DFT results

r²SCAN gives a-Te-Si (40 at.% Si, balance Te) (remark: a learned potential made the glass) a total dielectric constant (electronic + ionic) of 11.4.